| Formula | Space group | Case | Theory | Result |
|---|---|---|---|---|
| β-diindium triselenide | - | +3% (0001) biaxial strain, out-of-plane dimension fixed | PBE+D3(BJ) | elastic strain energy 16.30 meV atom⁻¹; average of the two in-plane principal stresses (tension taken as positive) 3.542 GPa |
| orthorhombic Bi2 Nb1 O6 | Pbca | - | GGA-PBEsol | theoretical energy band gap 0.0 eV |